Calculations on Pb substituting for Zr in Y3Zr3TaN8 (R-3m) (1 in 12) with r2SCAN+rVV10+SOC yield a density of states within about 0.4 eV of the Fermi level of 0.172 states/eV per atom. With PBEsol, we obtain for a Zn-on-Al substitution (site 1 of 2) in orthorhombic Al₄Cu₂NiRu (Amm2) (site fraction 1/16) a density of states within about 0.4 eV of the Fermi level of 0.315 states/eV per atom. With HSE06, we obtain for a Cd-on-Ga substitution in tetragonal GaPd₂Mg (P4/mmm) (site fraction 1/8) a density of states within about 0.4 eV of the Fermi level of 0.307 states/eV per atom. Calculations on a Zr-on-Ti substitution (site 1 of 2) in tetragonal titanium trialuminide (I4/mmm) (12.5% Zr substitution) with optB88-vdW yield a density of states within about 0.4 eV of the Fermi level of 0.381 states/eV per atom.